DFT results

Cd2AlO4 (No. 227)
functional: DFT-PBE
ρ: 5.874 g/cm3
mean distance to the closest neighbouring atom: 1.956 Å
lattice constant a: 8.939 Å
Cd-site bond length averaged over the 6 nearest neighbours: 2.305 Å

InPbTe2 (No. 123)
functional: DFT-PBEsol
ρ: 7.640 g/cm3
mean distance to the closest neighbouring atom: 3.153 Å
lattice constant a: 4.459 Å
c-axis length: 6.311 Å
Te-site bond length averaged over the 6 nearest neighbours: 3.154 Å

ordered Ga0.5In1.5O3 (No. 146)
functional: DFT (LDA)
ρ: 7.292 g/cm3
mean distance to the closest neighbouring atom: 2.030 Å
lattice constant a: 5.346 Å
c-axis length: 14.08 Å
Ga-site bond length averaged over the 6 nearest neighbours: 2.006 Å

tantalum(IV) carbide (TaC) (No. 194)
functional: DFT-PBEsol
ρ: 12.42 g/cm3
mean distance to the closest neighbouring atom: 2.130 Å
lattice constant a: 3.688 Å
c-axis length: 4.380 Å
Ta-site bond length averaged over the 4 nearest neighbours: 2.145 Å
measured: TaC (NaCl type, Fm-3m): density = 14.5 g/cm³ (X-ray density)

Ca6BiPbN2 (Fm-3m)
functional: DFT (r2SCAN)
ρ: 4.856 g/cm3
mean distance to the closest neighbouring atom: 2.648 Å
lattice constant a: 9.783 Å
Pb-site bond length averaged over the 12 nearest neighbours: 3.459 Å

Ru2MnPt3Ni2 (No. 65)
functional: DFT-PBEsol
ρ: 15.19 g/cm3
mean distance to the closest neighbouring atom: 2.613 Å
lattice constant a: 7.539 Å
lattice parameter b: 7.618 Å
c-axis length: 3.655 Å
Ru-site bond length averaged over the 12 nearest neighbours: 2.648 Å

VTiSi2 (No. 47)
functional: DFT (LDA)
ρ: 4.923 g/cm3
mean distance to the closest neighbouring atom: 2.519 Å
lattice constant a: 3.379 Å
lattice parameter b: 3.738 Å
c-axis length: 4.138 Å
V-site bond length averaged over the 12 nearest neighbours: 2.660 Å

ordered Cd0.4Zn0.6O (No. 160)
functional: DFT-PBEsol
ρ: 6.176 g/cm3
mean distance to the closest neighbouring atom: 2.002 Å
lattice constant a: 3.331 Å
c-axis length: 42.05 Å
Cd-site bond length averaged over the 4 nearest neighbours: 2.168 Å

Ca2CrReO6 (No. 225)
functional: DFT-PBE
remark: doubtful
ρ: 5.918 g/cm3
mean distance to the closest neighbouring atom: 2.093 Å
lattice constant a: 7.747 Å
Ca-site bond length averaged over the 12 nearest neighbours: 2.739 Å

mercuric arsenide (Hg3As2) (No. 224)
functional: DFT-PBEsol
ρ: 9.370 g/cm3
mean distance to the closest neighbouring atom: 2.786 Å
lattice constant a: 6.434 Å
Hg-site bond length averaged over the 4 nearest neighbours: 2.786 Å

BaGa2Al2 (No. 12)
functional: DFT-PBEsol
ρ: 4.868 g/cm3
mean distance to the closest neighbouring atom: 2.806 Å
lattice constant a: 11.94 Å
lattice parameter b: 4.526 Å
c-axis length: 9.045 Å
β angle of the conventional unit cell: 112.5 °

SbGaAlN3 (Cc)
functional: DFT-PBEsol
ρ: 5.478 g/cm3
mean distance to the closest neighbouring atom: 1.904 Å
lattice constant a: 9.754 Å
lattice parameter b: 6.344 Å
c-axis length: 5.104 Å
β angle of the conventional unit cell: 90.08 °

SrMg2Sb2 (No. 164)
functional: DFT-PBE
ρ: 4.093 g/cm3
mean distance to the closest neighbouring atom: 2.995 Å
lattice constant a: 4.751 Å
c-axis length: 7.882 Å
Sb-site bond length averaged over the 4 nearest neighbours: 2.900 Å
measured: density = 4.2 g/cm³ (Al2CaSi2 type, X-ray density), a = 4.7, c = 7.83 Å (Al2CaSi2 type, X-ray diffraction)

Mo3CoPt2Si3 (No. 156)
functional: DFT-PBE
ρ: 9.416 g/cm3
mean distance to the closest neighbouring atom: 2.467 Å
lattice constant a: 3.938 Å
c-axis length: 10.78 Å
Co-site bond length averaged over the 8 nearest neighbours: 2.400 Å

In2GaYN4 (Pm)
functional: DFT (r2SCAN)
ρ: 6.128 g/cm3
mean distance to the closest neighbouring atom: 2.073 Å
lattice constant a: 5.521 Å
lattice parameter b: 3.518 Å
c-axis length: 6.198 Å
β angle of the conventional unit cell: 90.42 °

ScTaCl8 (No. 3)
functional: PBE+D3(BJ)
ρ: 3.221 g/cm3
mean distance to the closest neighbouring atom: 2.342 Å
lattice constant a: 6.114 Å
lattice parameter b: 7.251 Å
c-axis length: 6.212 Å
β angle of the conventional unit cell: 107.5 °

indium(II) sulfide (InS) (No. 194)
functional: PBE+D3(BJ)
ρ: 4.668 g/cm3
mean distance to the closest neighbouring atom: 2.528 Å
lattice constant a: 3.869 Å
c-axis length: 16.12 Å
S-site bond length averaged over the 3 nearest neighbours: 2.528 Å
measured: InS (Pnnm): density = 5.18 g/cm³

SnZnSeTe (No. 6)
functional: rVV10
ρ: 5.382 g/cm3
mean distance to the closest neighbouring atom: 2.782 Å
lattice constant a: 4.410 Å
lattice parameter b: 4.393 Å
c-axis length: 12.46 Å
β angle of the conventional unit cell: 92.61 °

caesium chloride (CsCl) (No. 194)
functional: DFT-PBEsol
ρ: 2.783 g/cm3
mean distance to the closest neighbouring atom: 3.364 Å
lattice constant a: 5.826 Å
c-axis length: 6.835 Å
minimum distance from Cs to any other atom: 3.364 Å
measured: CsCl (Pm-3m): density = 3.97 g/cm³ (288 to 298 K)

BaSr2Ta3O9 (No. 123)
functional: DFT-PBE
ρ: 8.105 g/cm3
mean distance to the closest neighbouring atom: 2.204 Å
lattice constant a: 4.081 Å
c-axis length: 12.30 Å
Ta-site bond length averaged over the 6 nearest neighbours: 2.043 Å

PtPd2 (No. 164)
functional: DFT-PBEsol
ρ: 15.37 g/cm3
mean distance to the closest neighbouring atom: 2.740 Å
lattice constant a: 2.744 Å
c-axis length: 6.757 Å
Pd-site bond length averaged over the 12 nearest neighbours: 2.747 Å

HfTaMoSi6 (No. 3)
functional: DFT-PBEsol
ρ: 7.961 g/cm3
mean distance to the closest neighbouring atom: 2.557 Å
lattice constant a: 4.757 Å
lattice parameter b: 6.575 Å
c-axis length: 4.781 Å
β angle of the conventional unit cell: 119.5 °

LiBTe2 (No. 156)
functional: DFT (LDA)
ρ: 5.123 g/cm3
mean distance to the closest neighbouring atom: 2.304 Å
lattice constant a: 3.796 Å
c-axis length: 7.088 Å
mean first-shell distance ⟨R⟩ for the Te site: 2.323 Å

MoMn (No. 166)
functional: DFT-PBEsol
remark: not the ground state
ρ: 9.496 g/cm3
mean distance to the closest neighbouring atom: 2.624 Å
lattice constant a: 2.681 Å
c-axis length: 12.71 Å
minimum distance from Mo to any other atom: 2.624 Å